crystal	symmetry	case	method	minimum optical phonon frequency ω_min at the Γ point (imaginary modes negative) [cm⁻¹]
TiC	P-6m2	on the lattice of TiN	PBEsol	412.6